| Compound | Space group | Functional | Result | measured |
|---|---|---|---|---|
| CaPdSi | P2_1/c | r²SCAN | bulk modulus 67 GPa | - |
| Ca2CuIn | P4/mmm | r²SCAN | bulk modulus 40 GPa | - |
| Zr3Fe | Immm | r²SCAN | net magnetization 0.00 Bohr magnetons per atom | - |
| TlRh(SO4)2 | C2/m | r2SCAN shifted to the HSE06 gap | index of refraction at 589 nm along a principal axis tilted 34° from a 1.86; n at 589 nm along the indicatrix axis 26° from the crystallographic c axis 1.90; refractive index nb at 589 nm 1.90 | - |
| KLi2I3 | P-4m2 | r2SCAN+rVV10 | ⟨V_Bader⟩(K) 23.4 Å³; ⟨V_Bader⟩(Li) 4.1 Å³; ⟨V_Bader⟩(I) 57.4 Å³ | - |
| TaPdCu | P-6m2 | r²SCAN | DOS(EF) (with SOC) 0.69 per eV per atom | - |
| BaPd3O4 | Pm-3n | r²SCAN | number of 5p electrons per barium atom in filled states 5.8; barium 5p band centre (filled states only, Fermi level at zero) -10.34 eV; number of 4d electrons per palladium atom in filled states 8.7; palladium 4d band centre (filled states only, Fermi level at zero) -2.63 eV; number of 2p electrons per oxygen atom in filled states 5.0; oxygen 2p band centre (filled states only, Fermi level at zero) -3.86 eV | - |
| RbNi2S3 | R-3m | r²SCAN | conduction-band effective mass 0.55 m_e | - |
| DyCo6Ge6 | P6/mmm | r²SCAN | ⟨V_Bader⟩(Dy) 14.3 Å³; ⟨V_Bader⟩(Co) 11.5 Å³; ⟨V_Bader⟩(Ge) 14.9 Å³ | - |
| CaLa2HfAs4 | P2/m | r2SCAN+rVV10 | EFG Vzz (Ca) 0.30 ×10²¹ V/m²; electric field gradient asymmetry η at the calcium nucleus 0.57; Ca quadrupolar coupling magnitude 0.298 MHz; highest NQR transition frequency for Ca 0.062 MHz; EFG Vzz (Hf) -9.12 ×10²¹ V/m²; electric field gradient asymmetry η at the hafnium nucleus 0.13 | - |
| CaUF6 | Fm-3m | r2SCAN+U | volume 21.9 Å^3/atom | - |
| Y2Mn7B3 | P6/mmm | r²SCAN | net magnetization 0.88 Bohr magnetons per atom | - |
| Ti2BC | Cmcm | r²SCAN | modulus of rigidity (G) 175 GPa; tensile modulus 416 GPa; Poisson coefficient 0.19; mass density 4.68 g/cm^3; bulk modulus (K) 226 GPa; universal anisotropy factor AU 0.12 | - |
| CaGdPd4In2 | P-6m2 | r²SCAN | orbital-resolved DOS at EF for Ca 3d (eV⁻¹ per Ca atom) 0.32; orbital-resolved DOS at EF for Gd 5d (eV⁻¹ per Gd atom) 0.74; orbital-resolved DOS at EF for Gd 4f (eV⁻¹ per Gd atom) 0.033; orbital-resolved DOS at EF for Pd 4d (eV⁻¹ per Pd atom) 0.18; orbital-resolved DOS at EF for In 5s (eV⁻¹ per In atom) 0.059; orbital-resolved DOS at EF for In 5p (eV⁻¹ per In atom) 0.71 | - |
| Ag4ZnIn7 | P-3m1 | r²SCAN | real relative permittivity (n² − k²) at 633 nm -28; ε2 at 633 nm 22 | - |
| TlAsS2O8 | R-3 | r2SCAN shifted to the HSE06 gap | n∞ 1.88; electronic contribution to the dielectric constant 3.52; refractive index at 589 nm 1.92; birefringence Δn at long wavelengths 0.009; birefringence (λ = 589 nm) 0.008; Abbe value 30 | - |
| La4IrTe2S | P2/m | r2SCAN+rVV10 | imaginary part of the interband dielectric function at 3 eV 9.8; imaginary part of the interband dielectric function at 5 eV 9.6 | - |
| Sr2Pt4CuP3 | P-4m2 | r²SCAN | imaginary part of the interband dielectric function at 0.5 eV 34; imaginary part of the interband dielectric function at 0.75 eV 19; imaginary part of the interband dielectric function at 1 eV 17; imaginary part of the interband dielectric function at 1.25 eV 16; imaginary part of the interband dielectric function at 1.5 eV 16; imaginary part of the interband dielectric function at 2 eV 16 | - |
| Ga(OH)3 | R-3 | r2SCAN shifted to the HSE06 gap | n∞ 1.68; electronic contribution to the dielectric constant 2.83; refractive index at 589 nm 1.70; birefringence Δn at long wavelengths 0.001; birefringence (λ = 589 nm) 0.001; Abbe value 69 | Ga(OH)3 (söhngeite): refractive index 1.736 (at 589 nm) |
| ScAu | Pnma | r²SCAN | bare intraband plasma frequency ħω_p 2.96 eV; smallest principal value of unscreened ħω_p 2.41 eV; lowest plasmon energy ħω_pl 11.89 eV; −Re(ε)/Im(ε) at a wavelength of 633 nm 0.19; fraction of incident sunlight absorbed by an opaque specimen 44 %; daylight transmission at 10 nm thickness 36 % | - |
| ZrTi2Ni2Pd2As4 | Pm | r²SCAN | elastic constant C11 200 GPa; elastic constant C12 103 GPa; elastic constant C13 92.5 GPa; elastic constant C22 217 GPa; elastic constant C23 113 GPa; elastic constant C33 250 GPa | - |
| stannite Ag2CdGeSe4 | - | r²SCAN | r2SCAN band gap without spin-orbit coupling 0.31 eV | - |
| Rh2ZnGa2 | P4/mbm | r²SCAN | maximum ρλ over the transport axes 17.2 ×10⁻¹⁶ Ω m² | - |
| Sr3TiRuO7 | I4mm | r²SCAN | elastic constant C11 319 GPa; elastic constant C12 77.0 GPa; elastic constant C13 88.5 GPa; elastic constant C33 276 GPa; elastic constant C44 74.8 GPa; elastic constant C66 83.1 GPa | - |